First-principles data

Eu3O3Br2 in R-3m
functional: DFT-PBE
magnetic moment: 2.38 μB/atom

BaOs$_2$O$_6$ in I4$_1$22
functional: DFT (r2SCAN)
magnetic moment: 0.00 μB/atom

ZrMnSb in F-43m
functional: DFT (r2SCAN)
magnetic moment: 0.66 μB/atom

Mn$_3$Sb$_2$ in P4$_2$/mcm
functional: r2SCAN+rVV10
magnetic moment: 0.00 μB/atom

B$_2$O$_3$ (boron oxide) in P1
functional: DFT (r2SCAN)
magnetic moment: 0.00 μB/atom

KTlBr4 in I41/a
functional: DFT-PBE
magnetic moment: 0.00 μB/atom

K$_2$LiVSe$_4$ in Fddd
functional: DFT-PBE
magnetic moment: 0.00 μB/atom

NaLu$_2$NbO$_6$ in Pnnm
functional: hybrid DFT (HSE06)
magnetic moment: 0.00 μB/atom

Nb$_4$SiB$_4$ in Immm
functional: DFT-PBE
magnetic moment: 0.00 μB/atom

CrSCl (chromium sulfide chloride) in Pbcm
functional: r2SCAN+rVV10
magnetic moment: 0.00 μB/atom

MgZr$_2$N$_3$ in Immm
functional: DFT (r2SCAN)
magnetic moment: 0.00 μB/atom

BiIrTe in P2$_1$3
functional: DFT (r2SCAN)
magnetic moment: 0.00 μB/atom

Nb$_3$W in Pm$\bar{3}$n
functional: DFT (r2SCAN)
magnetic moment: 0.00 μB/atom

LuFe2Ge2 in Pbcm
functional: DFT (r2SCAN)
magnetic moment: 0.00 μB/atom

Na$_2$Rh$_6$Tl$_2$Pb$_3$ in P3m1
functional: DFT (r2SCAN)
magnetic moment: 0.00 μB/atom

Ga$_2$Te$_2$Se in Cc
functional: DFT-PBE
magnetic moment: 0.00 μB/atom

ZnGaBS$_4$ in P222
functional: r2SCANh
magnetic moment: 0.00 μB/atom

LaYCl6 in P21/m
functional: DFT (r2SCAN)
magnetic moment: 0.00 μB/atom

Li$_3$AgO$_2$ in Ibam
functional: DFT (r2SCAN)
magnetic moment: 0.00 μB/atom

MgCo$_6$Ge$_6$ in P6/mmm
functional: DFT-PBE
magnetic moment: 0.00 μB/atom

Cs$_3$Fe$_3$Ru$_2$O$_{12}$ in P1
functional: r2SCAN+U
magnetic moment: 0.45 μB/atom

Na$_2$Ni$_3$O$_6$ in C2/m
functional: r2SCAN+rVV10
magnetic moment: 0.00 μB/atom

Hg$_5$Al$_2$I$_2$Br$_6$ in P$\bar{1}$
functional: r2SCAN+D4
magnetic moment: 0.00 μB/atom

CsICl2 in R-3m
functional: DFT-PBE
magnetic moment: 0.00 μB/atom